Calculated properties

At the r²SCAN level, Sc5AuAg4 (P4/mmm) shows a formation energy of -0.40 eV per atom.
According to HSE06, LaSbS (P4/nmm) (remark: doubtful: it includes the strain energy of another functional's geometry) has a formation energy of -1.78 eV per atom.